According to DFT-PBEsol, Pd5Pt3Si4 (palladium platinum silicide) in I-42m has a bulk modulus of 199 GPa.
According to SevenNet-l3i5 (machine-learned potential), intermetallic Hf6Mo2WPd3 in Cmmm has a bulk modulus of 154 GPa.
At the DFT-PBEsol level, intermetallic TaNb2Cr2Mo in Cmmm shows a bulk modulus of 223 GPa.
At the DFT-PBEsol level, ordered CaLaAl1.5Ga0.5Si2 in Cm shows a bulk modulus of 68 GPa.
At the MACE-MPA-0 (machine-learned potential) level, O5 S1 Sc2 Sr3 in P4/mmm shows a bulk modulus of 104 GPa.
According to DFT-PBEsol, BeInAlSe3S in P1 has a bulk modulus of 46 GPa.
According to DFT-PBEsol, NbCu3 in I4/mmm has a bulk modulus of 184 GPa.
At the PET-OMat-S (machine-learned potential) level, Cs1 Na2 S2 Sb1 Se2 in Fmm2 shows a bulk modulus of 16 GPa.